| Compound | Space group | System | Method | Remark | Result |
|---|---|---|---|---|---|
| C6H4BBrO2 | C2/c, No. 15 | -0.75% biaxial strain in the (001) plane | DFT (LDA) | - | computed E_gap 3.67 eV |
| Ag2FeCuP2O8 | P-4 | +3% uniaxial strain along [001] | SevenNet-0 (machine-learned potential) | doubtful: it relaxed to a cell whose proportions differ from the given one's by over 8% | elastic strain energy 0.177 meV/atom; uniaxial stress (tension positive) 0.128 GPa |
| Mn2Fe3Al | P4/mmm, No. 123 | - | DFT-PBEsol | - | total magnetic moment per atom 0.84 μB/atom |
| Au3In2 | Fddd, No. 70 | - | DFT (r2SCAN) | - | formation energy -0.15 eV/atom |